First-principles data

[r2SCAN+rVV10] Ge(110) with a full H monolayer, one per outermost Ge, plus 26.5 adsorbed O per nm², 1.36 nm² surface cell (remark: a rebuilt layer, which a real surface needn't reach; from a provisional projection): ICOHP(O-Ge), mean for added O bonded to 2 Ge = -7.46 eV, avg. O-Ge bond order from ICOBI, added O on 2 Ge = 0.75